First-principles data

r²SCAN predicts that rhombohedral Th3PN3 (R-3) has an average partial charge on thorium by Bader partitioning of 2.33 e, an average partial charge on phosphorus by Bader partitioning of -1.72 e and an average partial charge on nitrogen by Bader partitioning of -1.76 e.